First-principles data

Ta on Hf's site next to a vacancy of O in HfZrO4 [Pc] (polar orthorhombic phase, Hf and Zr in alternate (001) planes, charge 0, spin 1/2, on the O site with 2 Hf and 2 Zr at a mean 2.19 Å, about C1 symmetry, nucleus: Zr with 6 O at 2.07 to 2.36 Å, 3.27 Å from the atom with the most spin) was studied in r2SCAN on HSE06 geometries (remark: not checked against measurements), where its quadrupole coupling eQVzz/h of ⁹¹Zr equals -19.6 MHz. Ta on Zr's site next to interstitial H in monoclinic ZrO2 [P21/c] (charge +1, spin 1/2, about C1 symmetry, nucleus: Zr with 7 O at 2.05 to 2.25 Å, 3.4 Å from the atom with the most spin) was studied in r2SCAN on HSE06 geometries (remark: not checked against measurements; this charge is never the stable one), where its quadrupole coupling eQVzz/h of ⁹¹Zr equals -25.5 MHz.